Formula & Case & Theory & Remark & Log10 of an upper bound on the high-pressure rate constant in s⁻¹ (200 °C) & Log10 of an upper bound on the high-pressure rate constant in s⁻¹ (300 °C) & Log10 of an upper bound on the high-pressure rate constant in s⁻¹ (400 °C) \\
\hline
gas-phase reaction NbF5(PMe3) → NbF5 + PMe3 & - & a collision-limit estimate on r²SCAN-D4//PBE0-D3(BJ) & not checked against measurements & 5.3 & 7.4 & 8.8 \\
the gas-phase reaction Zr(NMe2)3(acac) → Zr(NMe2)3 + acac & acac: acetylacetonato & a collision-limit estimate on CCSD(T)//PBE0-D3(BJ) & not checked against measurements & -34.9 & -25.2 & -18.3 \\
gas-phase reaction HfCl2(NH2)2 → HfCl(NH2)2 + Cl & - & a collision-limit estimate on ωB97M(2)//PBE0-D3(BJ) & not checked against measurements & -40.3 & -30.4 & -23.4 \\
gas-phase reaction GeMe3I → GeMe2I + Me & - & a collision-limit estimate on CCSD(T)//PBE0-D3(BJ) & not checked against measurements & -17.6 & -11.2 & -6.8 \\
gas-phase reaction NiCl2(OMe2) → NiCl2 + Me2O & - & a collision-limit estimate on PBE0-D3(BJ) & not checked against measurements & 7.5 & 9.0 & 10.1 \\
the gas-phase reaction SnH2I2 → SnH2I + I & - & a collision-limit estimate on ωB97M(2)//PBE0-D3(BJ) & not checked against measurements & -12.1 & -7.1 & -3.5 \\
gas-phase reaction SnF2Cl2 → SnFCl2 + F & - & a collision-limit estimate on r²SCAN-D4//PBE0-D3(BJ) & not checked against measurements & -31.3 & -22.8 & -16.8 \\
the gas-phase reaction MoO3 → MoO2 + O & - & a collision-limit estimate on PBE0-D3(BJ) & not checked against measurements & -43.5 & -32.8 & -25.3 \\